crystal; space group; system; method; ρ [g/cm3]; cohesive energy (E_coh) [eV atom⁻¹]; D(E_F) [per eV per atom]
rhombohedral Mg16Sc32BO16; R3m, rhombohedral; spin-unpolarized; r2SCAN; 3.10; 4.76; 0.579